olivine-type beryllium aluminate; HSEsol; static dielectric constant 8.6 [expt.: static permittivity = 8.93 (chrysoberyl)]
scheelite lithium gadolinium fluoride; r²SCAN+rVV10, with HSE06's ε∞; static dielectric constant 7.9
potassium nitrate phase II; r²SCAN+D4; static dielectric constant 4.1 [expt.: static permittivity = 5 (298 K, at 60 MHz)]
corundum (alumina); revPBE+D3; static dielectric constant 10.3 [expt.: static permittivity = 9.4 (96% alumina ceramic)]
BaGa2Si2O8 (No. 15); revPBE+D3; static dielectric constant 8.6 [expt.: BaGa2Si2O8 (phase not stated): static permittivity = 7.6 (ceramic, at microwave frequency)]
gallium nitride (GaN); r²SCAN+rVV10; static dielectric constant 9.8 [expt.: static permittivity = 9 (300 K)]
γ(H)-Bi2MoO6; r²SCAN+D3 (remark: D3 may have made this false); static dielectric constant 28.2
europium(III) tungstate (Eu2W3O12) (No. 15); B3LYP; static dielectric constant 11.4
BiNbO4 (Pnna); revPBE; static dielectric constant 44.9 [expt.: static permittivity = 42.7 (ceramic, microwave, with 0.8 wt% V2O5 sintering aid, sintered 960 C)]
potassium trimolybdate (K2Mo3O10) (No. 15); r²SCANh; static dielectric constant 8.4 [expt.: static permittivity = 5.6 (ceramic, microwave, sintered at 520 C)]
alpha-sodium hexafluoroaluminate; B3LYP; static dielectric constant 7.1 [expt.: static permittivity = 8.13 (cryolite)]
rock-salt SrS (Fm-3m); r²SCAN+rVV10; static dielectric constant 10.2 [expt.: static permittivity = 9.4]